Simulation summary

[WC] sanmartinite (zinc tungsten oxide), Si incorporated on the Zn sublattice, 1 of 4 replaced: net magnetic moment of the simulation cell (spin only) = 1.959 Bohr magnetons, maximum site-projected spin moment = 0.601 Bohr magnetons
[PBEsol] IrRuSr₈O₁₂ in R3̄: maximum site-projected spin moment = 1.224 Bohr magnetons, Sr₄IrO₆–Sr₄RuO₆ mixing energy (R3̄c endmembers as reference) = -3.555 meV per atom
[PBEsol] Sr4Au3Bi in I4/mmm: D(E) averaged from about 0.4 eV below to about 0.4 eV above EF = 0.504 states/eV per atom
[PET-OMAD-S (machine-learned potential)] Zn₄Mg in C2/m, neutral vacant Mg site, zinc-rich, 30 atoms/cell: formation enthalpy = 0.5 eV